Simulation summary

Compound  Symmetry  System  Method  Result
NiAlGe  No. 216  -  MS-PBEl  atomic volume 14.6 Å³ per atom
Sc₄As₃Te  No. 65  -  PET-MAD-S 1.6 (machine-learned potential)  atomic volume 21.7 Å³ per atom
HfPdSi  P-62m  -  DFT (LDA)  DOS within ~0.2 eV of E_F 0.383 states/eV per atom
RbScO2  P63/mmc  at 3 GPa  GW (G0W0 from r²SCAN)  calculated E_g (direct) 6.105 eV